Calculated properties

crystal  system  theory  remark  result
InGaZnO4 in the amorphous phase  O atom (of a hydroxyl; neighbours Ga at 1.92 Å (which has 4 O), In at 2.21 Å (6 O), Zn at 2.29 Å (5 O); H at 0.982 Å; 0.98 Å from the defect) at interstitial H (charge +1; as a hydroxyl; nearest metals Zn at 2.2 Å, Ga at 2.3 Å, In at 2.4 Å, In at 2.6 Å and Zn at 2.7 Å)  r²SCAN  not checked against measurements; a learned potential made the glass; without the cell's charged background, about 0.2 eV higher per unit of positive charge; with the core hole its sign may differ  initial-state O 1s core-level binding energy shift relative to the O average in the defect-free film 1.36 eV; O 1s BE shift (initial state only, same atom, defective minus pristine) 1.72 eV
gaseous Zr(NCO)4  name: tetrakis(isocyanato)zirconium  r2SCAN-D4//ωB97X-D3(BJ)  not checked against measurements  vertical ionisation energy (VIE) 10.11 eV; ionization energy (adiabatic) 10.23 eV; EA (vertical) 1.11 eV; electron affinity E(optimized neutral) − E(optimized anion) 1.62 eV; VDE (anion) 2.37 eV
polar orthorhombic (Pca21) ZrO2 with Ba on 3.12% of the cation sites and compensating vacancies on 1.56% of the O sites  (001) film at +3% biaxial strain, one quasi-random Zr31BaO63 cell, uniform polarization reversal with the polar and spacer layers swapping roles  r2SCAN+rVV10  this method missed its lab check; the path passes a structure below both polar states; real films switch at far lower fields  E_c,int from the path's maximum slope, forward direction 18.5 MV/cm; ideal coercive field from the steepest point of the switching energy profile, backward 18.3 MV/cm
AlCl3/AlN(10-10), clean surface  intact molecule, surface coverage 1.08 nm^-2  rev-vdW-DF2//r2SCAN+rVV10  not checked against measurements; at best metastable, as a reacted form is lower in r2SCAN+rVV10  energy of adsorption from half an isolated Al2Cl6 molecule -3.34 eV